Computed values

Crystal	System	Functional	Remark	Length of the Ta-O bond created by the reaction, measured in the product [Å]
amorphous Ta$_{2}$O$_{5}$ surface with an OH density of 4.7 nm⁻²	reaction OH* + BuPO3H2 → O2P(OH)Bu* + H2O (BuPO3H2 = butylphosphonic acid), 1.27 nm² cell	r2SCAN+rVV10	one patch of a glass that a learned potential made; the slab has a lower form	2.13
amorphous SiO$_{2}$ with a methylated surface, used as a model of SiOCH, having 2.8 Si-CH$_{3}$ and 1.4 OH per square nanometer	reaction O-H* + TaCl5 → O-TaCl4* + HCl, 1.45 nm² cell	r2SCAN+rVV10	one patch of a glass that a learned potential made; the slab may have a lower form	1.84